{"formula": "MoSe2", "case": "2D slab, parallel-stacked bilayer, Se on top of Se", "xc": "GGA-PBE", "EA [eV]": 3.88}
{"formula": "AlTi", "sg": "P4/mmm, no. 123", "case": "3/3 SL", "xc": "GGA-PBEsol", "electronic density of states near the Fermi level (within about 0.4 eV) [states/eV per atom]": 0.952, "orientationally averaged unscreened plasma frequency [eV]": 4.251, "bare in-plane plasma frequency ωp,ab [eV]": 4.463, "free-carrier plasma energy in the c direction [eV]": 3.791, "directionally averaged resistivity–mean free path product [10⁻¹⁶ Ω m²]": 10.87, "resistivity–mean free path product in the basal plane [10⁻¹⁶ Ω m²]": 9.541}
{"formula": "AlGaIn2Sb2As2", "sg": "Pmm2, no. 25", "case": "2/2 SL", "xc": "r²SCAN", "density ρ [g/cm^3]": 5.207, "⟨dNN⟩ [Å]": 2.606, "unit-cell edge length a [Å]": 4.324, "cell length b [Å]": 4.333, "lattice parameter c [Å]": 12.25, "mean Sb–neighbor distance (4 nearest neighbors) [Å]": 2.716}
{"formula": "PdNi", "sg": "P4/nmm, no. 129", "case": "2/2 SL", "xc": "GGA-PBE", "formation energy from the elements [eV atom⁻¹]": 0.01}
{"formula": "PbZrBa2O6", "sg": "P4/mmm, no. 123", "case": "1/1 SL", "xc": "GGA-PBEsol", "cell volume per atom [Å3/atom]": 15.3}
{"formula": "Fe4MnPtPd2", "sg": "Pmmm", "case": "1 + 1 superlattice", "xc": "GGA-PBEsol", "remark": "doubtful", "electronic density of states near the Fermi level (within about 0.4 eV) [states/eV per atom]": 1.218}
{"formula": "TaS2", "case": "2D slab, parallel-stacked bilayer, S on top of S", "xc": "GGA-PBEsol", "electronic density of states near the Fermi level (within about 0.2 eV) [states/eV per atom]": 0.746}
{"formula": "SnS2", "case": "2D slab, 2L, θ = 180°, S atop Sn", "xc": "PBEsol+D3(BJ)", "calculated electronic band gap [eV]": 1.39}